Calculated properties

Compound, Space group, Case, Functional, Remark, Result, lab value
MgCd₂Zn₃O₆, "R3, no. 146", -, hybrid DFT (HSE06), -, theoretical band gap 2.25 eV, -
VSe2, R3m, at 2 GPa, r2SCAN+D3(BJ), -, net magnetic moment 0.33 μB/atom, -
CoPtAl₅, "Cm, no. 8", -, hybrid DFT (HSE06), doubtful: it includes the strain energy of another functional's geometry, formation energy -0.34 eV/atom, -
TaAu5, P4/mmm, -, hybrid DFT (HSE06), -, formation energy -0.03 eV/atom, -
InN, "F4̄3m, no. 216", -, DFT-PBEsol, -, mean lattice thermal conductivity at 300 K 113.9 W/(m K); mean lattice thermal conductivity at 300 K with a single isotope of each element 115.3 W/(m K), InN (P63mc): thermal conductivity 1.2 W/(cm K)
MgHg3S2SeTe, Cm, -, DFT (r2SCAN), -, density 6.599 g/cm³; mean distance to the nearest neighbour 2.556 Å; lattice constant a 15.82 Å; lattice constant b 4.346 Å; lattice constant c 7.337 Å; β of the conventional cell 116.5 °, -
AlBP₂, "R3m, no. 160", P = 6 GPa, DFT (r2SCAN), -, lattice constant a 3.459 Å; lattice constant c 17.62 Å; density 2.721 g/cm³; mean distance to the nearest neighbour 2.054 Å; shortest distance from B to its first shell of neighbours 1.949 Å; longest distance from B to its first shell of neighbours 2.085 Å, -
BeZn₂STeSe, "C2, no. 5", -, DFT-PBEsol, -, mean electronic relative permittivity 7.279; long-wavelength refractive index (mean over directions) 2.698, -
ordered In₀.₂₅Al₀.₇₅P₀.₅Sb₀.₅, "Cm, no. 8", +2.25% shear deformation between [010] and [001], DFT (r2SCAN), -, energy relative to the unstrained cell 1.442 meV/atom; shear stress 0.791 GPa, -
CdHgZn₄S₄Se₂, "Cm, no. 8", -, Stillinger-Weber (force field), -, shear modulus (Hill average) 29.45 GPa; Young's modulus (Hill average) 77.74 GPa; highest zone-centre vibration of the computed cell 448.3 cm⁻¹; energy of mixing from HgZn2S2Se and CdZn2S2Se in the Imm2 structure 0.024 meV/atom; Poisson's ratio (Hill average) 0.320; longitudinal speed of sound in a polycrystal 4.580 km/s, -
tetragonal KN₃, "I4/mcm, no. 140", -1% axial strain in the [100] direction, r2SCAN+D3(BJ), -, theoretical smallest direct gap 4.679 eV, -
Au₂HgGeTe₄, "I4̄2m, no. 121", -, hybrid DFT (HSE06), -, volume 31.6 Å³/atom, -
CrMoNi8, P4/m, -, DFT (r2SCAN), -, formation energy 0.03 eV/atom, -
ordered PdGe₀.₅Si₀.₅, "P4mm, no. 99", -, DFT (LDA), -, density of states within about 0.2 eV of the Fermi level 0.257 states/eV per atom, -
SrPtZn, "P6̄m2, no. 187", -, PET-OMAD-S (machine-learned potential), -, lowest optical phonon at the zone centre (negative if imaginary) 84.59 cm⁻¹, -
Cu₇Co, "Fm3̄m, no. 225", at the lattice parameters of Rh₇Co, HISS, -, net magnetic moment 0.26 μB/atom, -